DFT results

crystal & system & functional & remark & result \\
\hline
P at the Rh Σ3 (112)[1$\bar{1}$0] symmetric tilt GB (fcc) & 1 solute atom per 0.71 nm² & r2SCAN meta-GGA & not checked against measurements & surface segregation energy from a substitutional site in bulk Rh, solute at its most stable site on either fracture surface (negative if bound) -2.51 eV \\
W segregant at the Ti-terminated Rh(111)/TiN(111) coincidence interface & one impurity atom per 1.00 nm², near-coincidence match of 16:13 surface cells, in-plane rotation 13.9°, misfit accommodated by straining TiN -0.4% and -0.4% & r2SCAN meta-GGA & not checked against measurements; an idealized interface, with no sites tried inside the TiN; the conductor would break within itself first & surface segregation energy, substitutional solute in bulk Rh to the Rh fracture surface, negative if bound -0.32 eV \\